{"compound": "substitutional Sn on the Rh site at the Σ3 (111)[1-10] symmetric tilt grain boundary of CsCl-type RhAl", "system": "ground-state solute position, one solute per 0.61 nm² of boundary", "method": "r2SCAN", "distance from the Sn solute to the nearest Rh atom [Å]": 2.67, "distance from the Sn solute to the nearest Al atom [Å]": 2.70, "Bader charge of the Sn solute [e]": -0.42, "Voronoi volume V_V of solute Sn [Å^3]": 16.1}